CH$_3$CH(CH$_3$)OH(ads) → CH$_3$CH(CH$_3$)O(ads) + H(ads) on Mo(110) at a C$_6$H$_6$ precoverage of 1.7 nm⁻², simulation cell of 1.75 nm² in the surface plane / rev-vdW-DF2 (remark: this method missed its lab check on clean surfaces' barriers; any barrier to entering the layer is left out) / apparent activation energy relative to the gas-phase reactant -0.67 eV
reaction IrCp(CO)2* → Ir(CO)2* + (Cp)* on Ir(211) precovered with 7.7 CO per nm², simulation cell of 1.82 nm² in the surface plane / RPBE//rev-vdW-DF2 (remark: the saddle has no imaginary mode on a rigid slab) / apparent activation energy relative to the gas-phase reactant 0.81 eV
Si$_3$H$_8$(a) → SiH$_3$SiH$_2$SiH$_2$(a) + H(a) on Si-terminated Mo$_3$Si(110) predosed to a coverage of 14.8 F atoms/nm², simulation cell of 1.35 nm² in the surface plane / rev-vdW-DF2 (remark: this method missed its lab check on clean surfaces' barriers; the layer has a lower arrangement that the search missed; the surface itself rearranges; counts from the reactant's rearranged layer; the top may be too high, as its layer is in a higher form than the reactant's; may include a further rebuilding of the surface; any barrier to entering the layer is left out) / apparent activation energy relative to the gas-phase reactant 0.14 eV
surface reaction H$_2$O* → OH* + H* over Ru(0001) in the presence of 2.5 adsorbed acac groups per nm², 1.59 nm² cell, acac: acetylacetonate / r2SCAN+rVV10//rev-vdW-DF2 (remark: the same calculation in rev-vdW-DF2 missed its lab check on clean surfaces' barriers; any barrier to entering the layer is left out) / apparent activation energy relative to the gas-phase reactant 0.01 eV
reaction CoCp(CO)2* → Co(cyclo[CCHCHCHCH])(CO)2* + H* on Co/Si-terminated CoSi(100) precovered with 20.5 Co per nm², simulation cell of 1.56 nm² in the surface plane / r2SCAN+rVV10//rev-vdW-DF2 (remark: the same calculation in rev-vdW-DF2 missed its lab check on clean surfaces' barriers; the energy of spin polarization is rev-vdW-DF2's; the slab's lower magnetic state isn't used) / apparent activation energy relative to the gas-phase reactant -3.81 eV
reaction Rh(acac)(cod)* → Rh(acac)* + cod* on Rh(111) precovered with 5.1 H per nm², 1.57 nm² cell, acac: acetylacetonate, cod: 1,5-cyclooctadiene / rev-vdW-DF2 (remark: this method missed its lab check on clean surfaces' barriers; any barrier to entering the layer is left out; only an estimate, as no saddle converged) / apparent activation energy relative to the gas-phase reactant -0.63 eV
the reaction Si2Cl6* → 2 SiCl3* on Si-terminated NbSi2(10-12) precovered with 7.8 Cl per nm², 1.53 nm² cell / optB88-vdW//rev-vdW-DF2 (remark: the same calculation in rev-vdW-DF2 missed its lab check on clean surfaces' barriers; the surface itself rearranges; counts from the reactant's rearranged layer; the top may be too high, as its layer is in a higher form than the reactant's; only an estimate, as no saddle converged) / apparent activation energy relative to the gas-phase reactant 3.50 eV
the reaction NiCl2* → NiCl* + Cl* on Al/Ni-terminated NiAl(110) precovered with 5.3 C2H5 per nm², 0.94 nm² cell / rev-vdW-DF2 (remark: this method missed its lab check on clean surfaces' barriers; the layer has a lower arrangement that the search missed; the saddle has no imaginary mode on a rigid slab; counts from the reactant's rearranged layer; the top may be too high, as its layer is in a higher form than the reactant's) / apparent activation energy relative to the gas-phase reactant -2.41 eV / change in apparent activation energy relative to the clean surface, both measured from the gas phase 0.46 eV
SiH$_2$Cl$_2$* → SiHCl$_2$* + H* on the Si-terminated TaSi$_2$(10-12) surface with 7.9 CH$_3$O/nm² preadsorbed, simulation cell of 1.53 nm² in the surface plane / optB88-vdW//rev-vdW-DF2 (remark: the same calculation in rev-vdW-DF2 missed its lab check on clean surfaces' barriers; the layer has a lower arrangement that the search missed; the surface itself rearranges; counts from the reactant's rearranged layer; the top may be too high, as its layer is in a higher form than the reactant's; the search may have missed a lower arrangement of the layer; may include a further rebuilding of the surface; the barrier may be too low, as DFT didn't follow the whole path) / apparent activation energy relative to the gas-phase reactant 0.30 eV
reaction Pt(CH3)3(Cp)* → Pt(cyclo[CCHCHCHCH])(CH3)3* + H* on Si-terminated PtSi(011) (axes b < a < c) precovered with 5.7 I per nm², simulation cell of 1.58 nm² in the surface plane / r2SCAN+rVV10//rev-vdW-DF2 (remark: the same calculation in rev-vdW-DF2 missed its lab check on clean surfaces' barriers; the layer rearranges into a higher form than its reference, and a lower one may exist) / apparent activation energy relative to the gas-phase reactant 1.45 eV
reaction Al(CH$_3$CH(CH$_2$)CH$_3$)2(EtCp)* → Al(CH$_3$CH(CH$_2$)CH$_3$)(EtCp)* + CH$_3$CH(CH$_2$)CH$_3$* on Al-terminated Ni$_2$Al$_3$(10-11) / rev-vdW-DF2 (remark: this method missed its lab check; the barrier may be too low, as DFT didn't follow the whole path) / apparent activation energy relative to the gas-phase reactant -1.57 eV
the reaction SiHCl3* → SiCl3* + H* on Si-terminated MnP-type RhSi(011) (axes b < a < c) precovered with 20.2 Rh per nm², 1.58 nm² cell / optB88-vdW//rev-vdW-DF2 (remark: the same calculation in rev-vdW-DF2 missed its lab check on clean surfaces' barriers; the path may rise further; only an estimate, as no saddle converged; further bonds break past the saddle) / apparent activation energy relative to the gas-phase reactant -0.68 eV
reaction Ni(tmeda)Cl2* → Ni(tmeda)Cl* + Cl* on Ni/Si-terminated NiSi(111) precovered with 2.6 H per nm², 1.54 nm² cell, tmeda: tetramethylethylenediamine / rev-vdW-DF2 (remark: this method missed its lab check on clean surfaces' barriers; any barrier to entering the layer is left out) / apparent activation energy relative to the gas-phase reactant -1.66 eV
the reaction SiCl4* → SiCl3* + Cl* on Si-terminated IrSi(011) (axes b < a < c) precovered with 3.8 PF3 per nm², 1.57 nm² cell / RPBE//rev-vdW-DF2 / apparent activation energy relative to the gas-phase reactant 2.73 eV / change in apparent activation energy relative to the clean surface, both measured from the gas phase 1.35 eV
reaction Ni(CH2CHCH2)(Cp)* → Ni(CH2CCH2)(Cp)* + H* on Si-terminated NiSi2(111) precovered with 5.2 I per nm², simulation cell of 1.15 nm² in the surface plane / RPBE//rev-vdW-DF2 (remark: any barrier to entering the layer is left out) / apparent activation energy relative to the gas-phase reactant 1.80 eV
the reaction SiH3N(CH3)2* → SiH2N(CH3)2* + H* on Si-terminated C54-TiSi2(111) precovered with 3.7 N(CH3)2 per nm², 1.36 nm² cell / r2SCAN+rVV10//rev-vdW-DF2 (remark: the same calculation in rev-vdW-DF2 missed its lab check on clean surfaces' barriers; the layer rearranges into a higher form than its reference, and a lower one may exist; any barrier to entering the layer is left out) / apparent activation energy relative to the gas-phase reactant 0.15 eV